We ran DFT-r2SCAN on Hf$_{2}$VMo$_{2}$ in R$\bar{3}$m (+3.6% uniaxial strain along [11-20]) (remark: without LO-TO splitting) and found that its highest zone-center phonon is 220 cm⁻¹.
When NiCu3Ag2 in P-3m1 is calculated with PET-OMAD-S (machine-learned potential) (remark: without LO-TO splitting), the highest zone-center phonon is 273 cm⁻¹.
When Hg$_{5}$Se$_{2}$Te$_{3}$ in R3m (on the lattice of Cd5Se2Te3) is calculated with PET-MAD-S 1.6 (machine-learned potential) (remark: without LO-TO splitting), the highest zone-center phonon is 173 cm⁻¹.
We ran DFT-PBEsol on RbY2InS4 in P-6m2 (+2% biaxial strain in the (11-20) plane) (remark: without LO-TO splitting) and found that its highest zone-center phonon is 302 cm⁻¹.